Computed values

Zr solute at the (20-21)[1-210] symmetrical tilt grain boundary in hcp Ru, substituting for Ru 2.4 Å from the boundary plane, one solute atom per 0.72 nm²
functional: r2SCAN
remark: this method missed its lab check
energy of the segregated solute minus that of the solute on a substitutional site in bulk Ru: -0.13 eV

Ag at the coincidence interface of Ru(0001) with Ti(0001), substituting on the most open Ru site, one solute atom per 1.01 nm², matched at 16:13 surface cells, rotated by 13.9°, Ti strained by 2.2% and 2.2%
functional: r2SCAN
remark: not checked against measurements; an idealized interface, with no sites tried inside the Ti; a lower structure may exist
energy of the segregated solute minus that of the solute on a substitutional site in bulk Ru: -0.68 eV